First-principles data

We ran AM05 on orthorhombic AuMgSrSiGe (C222₁) (remark: doubtful: it includes the strain energy of another functional's geometry) and found that its formation energy is -0.54 eV per atom.